DFT results

Compound	Symmetry	System	Functional	Remark	Result
tetragonal perovskite BaTiO3	-	Mo replacing Ti (Mo_Ti)	DD-RSH-CAM	the perfect host is probably unstable at 0 K	luminescence band width at 300 K for capture of a hole by the defect with charge +1 0.79 eV
zinc-blende AlP	F-43m	Ta at an interstitial site (Ta_i)	HSE06 hybrid DFT	a lower state may be missing; this method missed its lab check on levels	luminescence band width at 300 K for capture of a hole by the defect with charge +1 0.26 eV
rutile GeO2	P4_2/mnm	Ga replacing Ge (Ga_Ge)	DD-RSH-CAM	a lower state may be missing; this method missed its lab check on levels	PL FWHM (300 K, electron capture, initial charge 0) 0.79 eV
ZnInGaO4	R3m	Pb replacing Ga (Pb_Ga)	DD-RSH-CAM	a lower state may be missing; a charge may not be stable; this method missed its lab check on levels	luminescence band width at 300 K for capture of a hole by the defect with charge 0 0.67 eV
ferroelectric LiNbO3	R3c	Mg replacing Li (Mg_Li)	HSE06 hybrid DFT	this method missed its lab check on levels	luminescence band width at 300 K for capture of a hole by the defect with charge 0 0.56 eV
3R-MoS2	-	Sn replacing S (Sn_S), at the 3a Wyckoff position with 3 Mo nearest neighbours, average distance 2.40 Å	DD-RSH-CAM	-	PL FWHM (300 K, electron capture, initial charge 0) 0.17 eV
ZB InP	-	Ge replacing P (Ge_P)	HSE06 hybrid DFT	not checked against measurements	PL FWHM (300 K, electron capture, initial charge 0) 0.26 eV
wurtzite AlN	-	La replacing Al (La_Al)	HSE06 hybrid DFT	-	PL FWHM (300 K, electron capture, initial charge +1) 0.60 eV
Ge4Se3S	P-1	C replacing Ge (C_Ge), ordered compound, not a random alloy, Wyckoff site 2i, 3 × Se at d_avg = 2.55 Å	DD-RSH-CAM	-	PL FWHM (300 K, electron capture, initial charge +1) 0.34 eV
zinc-blende GeSi	-	Mg replacing Ge (Mg_Ge)	DD-RSH-CAM	a charge may not be stable	PL FWHM (300 K, electron capture, initial charge 0) 0.19 eV
2H-WS2	P6_3/mmc	Ca replacing W (Ca_W)	HSE06 hybrid DFT	-	luminescence band width at 300 K for capture of a hole by the defect with charge -2 0.18 eV
ScAl7N8	Cm	Ti replacing Sc (Ti_Sc), alloy with ordered site occupancies	HSE06 hybrid DFT	this method missed its lab check on levels	luminescence band width at 300 K for capture of a hole by the defect with charge 0 0.68 eV
zinc-blende CdS	-	Mo replacing Cd (Mo_Cd)	HSE06 hybrid DFT	-	luminescence band width at 300 K for capture of a hole by the defect with charge +1 0.44 eV
Si2ON2	Cmc21	Ga on Si's site	HSE06 hybrid DFT	a lower state may be missing; not checked against measurements	PL FWHM (300 K, electron capture, initial charge 0) 0.77 eV
ZrSiO4	I4_1/amd	Na at an interstitial site (Na_i)	HSE06 hybrid DFT	a lower state may be missing; the carriers may be the host's own; this method missed its lab check on levels	luminescence band width at 300 K for capture of a hole by the defect with charge 0 0.58 eV
ZrO2	Pca2_1	Pd replacing Zr (Pd_Zr)	DD-RSH-CAM	-	PL FWHM (300 K, electron capture, initial charge -1) 0.82 eV